{"compound": "VNb2TaN4", "space_group": "P-6m2", "system": "Ti incorporated on the vanadium sublattice, 1 out of 4", "method": "DFT (PBEsol)", "density of states within about 0.4 eV of the Fermi energy [states/eV per atom]": 0.273}